{"formula": "(0001) trigonal LiTa2Se4 surface", "sg": "P-3m1", "xc": "r2SCAN+rVV10", "work function [eV]": 5.47}
{"formula": "(221) orthorhombic Hf3Sn surface", "sg": "Cmcm", "xc": "r²SCAN", "work function [eV]": 4.09}
{"formula": "(201) tetragonal Fe2CoB2 surface", "sg": "P4/mbm", "xc": "r²SCAN", "work function [eV]": 5.09}
{"formula": "Pd4Cu3", "sg": "C2/m", "case": "(310) surface", "xc": "r²SCAN", "work function [eV]": 4.86}
{"formula": "CaY3In4", "sg": "R-3m", "case": "(11-20) surface", "xc": "r2SCAN+rVV10", "work function [eV]": 3.55}
{"formula": "(110) CsCl-type CoAl surface", "xc": "r2SCAN+rVV10", "work function [eV]": 5.05}
{"formula": "(10-2) monoclinic ZrFe3Ge2 surface", "sg": "P21/m", "xc": "r²SCAN", "work function [eV]": 4.11}
{"formula": "SrCo2Ga3", "sg": "P6/mmm", "case": "(11-21) surface", "xc": "r²SCAN", "work function [eV]": 3.32}
{"formula": "(10-2) monoclinic TiTe3 surface", "sg": "P21/m", "xc": "r2SCAN+rVV10", "work function [eV]": 4.61}
{"formula": "(103) tetragonal BiSc2O2 surface", "sg": "I4/mmm", "xc": "r2SCAN+rVV10", "work function [eV]": 3.82}
{"formula": "(0001) hexagonal TiNb3S6 surface", "sg": "P6322", "xc": "r²SCAN", "work function [eV]": 3.21}
{"formula": "C15 ZrFe2", "sg": "Fd-3m", "case": "(211) surface", "xc": "r²SCAN", "work function [eV]": 3.78}
{"formula": "LaCuAl6", "sg": "P4/mmm", "case": "(112) surface", "xc": "r²SCAN", "work function [eV]": 4.26}
{"formula": "(40-1) monoclinic La3HgO2 surface", "sg": "C2/m", "xc": "r²SCAN", "work function [eV]": 2.88}
{"formula": "(11-1) monoclinic Sr2Ir2In surface", "sg": "C2/c", "xc": "r²SCAN", "work function [eV]": 2.86}
{"formula": "(201) cubic Nb6AlSn surface", "sg": "Pm-3", "xc": "r²SCAN", "work function [eV]": 4.00}
{"formula": "(11-22) hexagonal Sc3Hf2Sb3 surface", "sg": "P63/mcm", "xc": "r²SCAN", "work function [eV]": 3.57}
{"formula": "(10-11) NiAs-type ScTe surface", "xc": "r²SCAN", "work function [eV]": 2.59}
{"formula": "(10-10) 211 MAX phase Ta2AlC surface", "xc": "r²SCAN", "work function [eV]": 4.02}
{"formula": "(151) orthorhombic YMg2In3 surface", "sg": "Cmmm", "xc": "r²SCAN", "work function [eV]": 3.70}
{"formula": "(10-1) monoclinic MgNiAl3 surface", "sg": "P21/m", "case": "spin-unpolarized", "xc": "r²SCAN", "work function [eV]": 3.42}
{"formula": "(110) cubic Ni7Pt surface", "sg": "Fm-3m", "xc": "r²SCAN", "work function [eV]": 4.58}
{"formula": "(001) tetragonal Y5BeS4 surface", "sg": "I4/m", "xc": "r²SCAN", "work function [eV]": 2.86}
{"formula": "Zr5TiN6", "sg": "C2/m", "case": "(131) surface", "xc": "r²SCAN", "work function [eV]": 2.20}
{"formula": "(110) orthorhombic K2SnBi surface", "sg": "Pbcm", "xc": "r²SCAN", "work function [eV]": 1.74}
{"formula": "(010) orthorhombic Mn5As4 surface", "sg": "Cmc21", "xc": "r²SCAN", "work function [eV]": 4.23}
{"formula": "(001) orthorhombic NiRhB surface", "sg": "Pnma", "case": "spin-unpolarized", "xc": "r²SCAN", "work function [eV]": 4.84}
{"formula": "W", "sg": "Pm-3n", "case": "(100) surface", "xc": "r²SCAN", "work function [eV]": 4.57, "observed": "W (Im-3m): work function 4.53 eV (single crystal, (100) face)"}
{"formula": "(213) α-Pt2Si surface", "xc": "PBEsol", "work function [eV]": 5.19, "observed": "Pt2Si (I4/mmm): work function 5.6 eV (approximate mid-value of reported values)"}
{"formula": "(02-21) rhombohedral Fe3ZnC surface", "sg": "R-3m", "xc": "r²SCAN", "work function [eV]": 5.07}
{"formula": "(111) Heusler Ni2TaAl surface", "case": "spin-unpolarized", "xc": "r²SCAN", "work function [eV]": 4.62}
{"formula": "(10-11) hexagonal Ru3Rh surface", "sg": "P63/mmc", "xc": "r²SCAN", "work function [eV]": 4.59}